Crystal  Symmetry  Method  SOC-corrected r2SCAN band gap [eV]
Mg<sub>2</sub>AuInSe<sub>4</sub> (magnesium gold indium selenide)  I-42m, no. 121  r²SCAN + spin-orbit coupling  1.06
Cd<sub>2</sub>(CN<sub>2</sub>)F<sub>2</sub>  C2/m, no. 12  r²SCAN + spin-orbit coupling  2.53